Simulation summary

appearance of H⁺ from gaseous H2NO under electron impact (co-products: HNO + 2 e⁻) / B2GP-PLYP-D3(BJ)//ωB97X-D3(BJ) (remark: not checked against measurements) / thermochemical threshold energy at 0 K 16.31 eV
gas-phase dissociative electron attachment e⁻ + InMe(nPr) → InMe + nPr⁻ / CCSD(T)//ωB97X-D3(BJ) (remark: not checked against measurements) / thermochemical threshold energy at 0 K 0.92 eV
gas-phase dissociative electron attachment e⁻ + Bi(OtBu)3 → Bi(OtBu)2 + OtBu⁻ / r²SCAN-D4//ωB97X-D3(BJ) (remark: not checked against measurements) / thermochemical threshold energy at 0 K 0.99 eV
gas-phase dissociative electron attachment e⁻ + Ni(EtCp)F → Ni(EtCp) + F⁻ / B2GP-PLYP-D3(BJ)//ωB97X-D3(BJ) (remark: not checked against measurements) / thermochemical threshold energy at 0 K 1.33 eV
gas-phase ion-pair formation e⁻ + NbO(OMe) → NbO⁺ + OCH3⁻ + e⁻ / PBE0-D3(BJ)//ωB97X-D3(BJ) (remark: not checked against measurements) / thermochemical threshold energy at 0 K 9.86 eV
formation of the BHCl⁺/F⁻ ion pair in electron collisions with free BHFCl molecules / PBE0-D3(BJ)//ωB97X-D3(BJ) (remark: not checked against measurements) / thermochemical threshold energy at 0 K 11.53 eV
dissociative electron attachment to gas-phase MoBr producing Mo⁻ and Br / r²SCAN-D4//ωB97X-D3(BJ) (remark: not checked against measurements; includes a large, rough spin-orbit shift) / thermochemical threshold energy at 0 K 2.89 eV
dissociative (e,2e) reaction of gas-phase WH4 leading to atomic H and rearranged WH3⁺ / ωB97M-V//ωB97X-D3(BJ) (remark: not checked against measurements; a ground state's spin is unsure) / thermochemical threshold energy at 0 K 11.57 eV
the gas-phase dissociative ionization e⁻ + IrO2(OH) → IrO2 + OH⁺ + 2 e⁻ / PBE0-D3(BJ)//ωB97X-D3(BJ) (remark: not checked against measurements) / thermochemical threshold energy at 0 K 16.50 eV
reaction LaCl2Br(g) + e⁻ → LaClBr⁻(g) + Cl(g) / PBE0-D3(BJ)//ωB97X-D3(BJ) (remark: not checked against measurements) / thermochemical threshold energy at 0 K 4.09 eV
reaction NiHI(g) + e⁻ → NiH⁻(g) + I(g) / PBE0-D3(BJ)//ωB97X-D3(BJ) (remark: not checked against measurements; a ground state's spin is unsure) / thermochemical threshold energy at 0 K 1.87 eV
formation of the CHF2CHF⁺/H⁻ ion pair in electron collisions with free CH2FCHF2 molecules, parent molecule: 1,1,2-trifluoroethane / ωB97M-V//ωB97X-D3(BJ) (remark: not checked against measurements) / thermochemical threshold energy at 0 K 12.68 eV
gas-phase dissociative electron attachment e⁻ + TiCp(OMe)2 → TiCp(OMe) + OCH3⁻ / B2GP-PLYP-D3(BJ)//ωB97X-D3(BJ) (remark: not checked against measurements) / thermochemical threshold energy at 0 K 2.98 eV
the gas-phase dissociative electron attachment e⁻ + MgCp2 → MgCp + Cp⁻ / PBE0-D3(BJ)//ωB97X-D3(BJ) (remark: not checked against measurements) / thermochemical threshold energy at 0 K 1.59 eV
gas-phase dissociative ionization e⁻ + GaH3(NHMe2) → GaH2(NHMe2) + H⁺ + 2 e⁻ / r²SCAN-D4//ωB97X-D3(BJ) (remark: not checked against measurements) / thermochemical threshold energy at 0 K 17.05 eV
formation of the RuOI⁺/I⁻ ion pair in electron collisions with free RuOI2 molecules / B2GP-PLYP-D3(BJ)//ωB97X-D3(BJ) (remark: not checked against measurements; a ground state's spin is unsure) / thermochemical threshold energy at 0 K 8.70 eV
appearance of Br⁺ from gaseous NbOBr under electron impact (co-products: NbO + 2 e⁻) / B2GP-PLYP-D3(BJ)//ωB97X-D3(BJ) (remark: not checked against measurements) / thermochemical threshold energy at 0 K 15.60 eV
the gas-phase dissociative electron attachment e⁻ + V(OMe)4 → V(OMe)3 + OCH3⁻ / PBE0-D3(BJ)//ωB97X-D3(BJ) (remark: not checked against measurements) / thermochemical threshold energy at 0 K 1.98 eV
the gas-phase ion-pair formation e⁻ + V(SiH3)3 → V(SiH3)2⁺ (rearranged) + SiH3⁻ + e⁻ / CCSD(T)//ωB97X-D3(BJ) (remark: not checked against measurements; some of this molecule's thresholds have a large triples correction) / thermochemical threshold energy at 0 K 6.32 eV
dissociative (e,2e) ionization of gas-phase Ga(NCO)3 to NCO⁺ and neutral Ga(NCO)2 / r²SCAN-D4//ωB97X-D3(BJ) (remark: not checked against measurements) / thermochemical threshold energy at 0 K 15.75 eV
the gas-phase ion-pair formation e⁻ + GeHMeCl2 → GeHMeCl⁺ + Cl⁻ + e⁻ / B2GP-PLYP-D3(BJ)//ωB97X-D3(BJ) (remark: not checked against measurements) / thermochemical threshold energy at 0 K 8.03 eV
the gas-phase ion-pair formation e⁻ + MoO2Cl(OH) → MoO2Cl⁺ + OH⁻ + e⁻ / ωB97M-V//ωB97X-D3(BJ) (remark: not checked against measurements) / thermochemical threshold energy at 0 K 12.23 eV
gas-phase dissociative electron attachment e⁻ + SnCl3(NEtMe) → SnCl2(NEtMe)⁻ + Cl / B2GP-PLYP-D3(BJ)//ωB97X-D3(BJ) (remark: not checked against measurements) / thermochemical threshold energy at 0 K 0.14 eV
gas-phase dissociative ionization e⁻ + ZrF4(NHMe2) → ZrF3(NHMe2)⁺ + F + 2 e⁻ / r²SCAN-D4//ωB97X-D3(BJ) (remark: not checked against measurements) / thermochemical threshold energy at 0 K 12.40 eV
gas-phase ion-pair formation e⁻ + HfCl4(SMe2) → HfCl4⁻ + Me2S⁺ + e⁻ / B2GP-PLYP-D3(BJ)//ωB97X-D3(BJ) (remark: not checked against measurements) / thermochemical threshold energy at 0 K 8.34 eV
the gas-phase dissociative ionization e⁻ + MeCN → CMe⁺ + N + 2 e⁻, parent molecule: acetonitrile / CCSD(T)//ωB97X-D3(BJ) / thermochemical threshold energy at 0 K 17.58 eV
gas-phase dissociative electron attachment e⁻ + GaH2(OMe) → GaH(OMe)⁻ + H / ωB97M-V//ωB97X-D3(BJ) (remark: not checked against measurements) / thermochemical threshold energy at 0 K 1.81 eV
gas-phase dissociative electron attachment e⁻ + Ga(SiMe3)Cl2 → GaCl2⁻ + SiMe3 / r²SCAN-D4//ωB97X-D3(BJ) (remark: not checked against measurements) / thermochemical threshold energy at 0 K 0.02 eV
gas-phase dissociative ionization e⁻ + Hf(vinyl)(OMe)3 → Hf(vinyl)(OMe)2 + OCH3⁺ (rearranged) + 2 e⁻ / B2GP-PLYP-D3(BJ)//ωB97X-D3(BJ) (remark: not checked against measurements) / thermochemical threshold energy at 0 K 12.54 eV
gas-phase dissociative electron attachment e⁻ + Hf(NH2)2(NMe2) → Hf(NH2)2⁻ + NMe2 / ωB97M-V//ωB97X-D3(BJ) (remark: not checked against measurements) / thermochemical threshold energy at 0 K 3.66 eV
gas-phase dissociative electron attachment e⁻ + ZnEt2(NHMe2) → ZnEt(NHMe2) + C2H5⁻ / ωB97M-V//ωB97X-D3(BJ) (remark: not checked against measurements) / thermochemical threshold energy at 0 K 3.17 eV
gas-phase ion-pair formation e⁻ + dmp → CH2NMe2⁻ + C2H4⁺ + e⁻, parent molecule: 3-dimethylaminopropyl radical / PBE0-D3(BJ)//ωB97X-D3(BJ) (remark: not checked against measurements) / thermochemical threshold energy at 0 K 11.39 eV